First-principles data

According to ωB97M-V//ωB97X-D3(BJ), the gas-phase dissociative electron attachment e⁻ + VO(OMe) → VO⁻ + OCH3 (remark: not checked against measurements) has a thermochemical threshold energy at 0 K of 2.87 eV. According to PBE0-D3(BJ)//ωB97X-D3(BJ), the gas-phase dissociative electron attachment e⁻ + Hdmap → (CH3)2NCH2CHCH3 + OH⁻ (parent molecule: 1-dimethylamino-2-propanol) (remark: not checked against measurements) has a thermochemical threshold energy at 0 K of 2.39 eV. According to CCSD(T)//ωB97X-D3(BJ), the gas-phase dissociative electron attachment e⁻ + RhOF2 → RhOF + F⁻ (remark: not checked against measurements; some of this molecule's thresholds have a large triples correction) has a thermochemical threshold energy at 0 K of 0.12 eV. According to B2GP-PLYP-D3(BJ)//ωB97X-D3(BJ), the ionizing electron–Mo(O2CH) collision yielding neutral Mo, a rearranged O2CH cation and 2 free electrons in the gas phase (remark: not checked against measurements) has a thermochemical threshold energy at 0 K of 11.29 eV.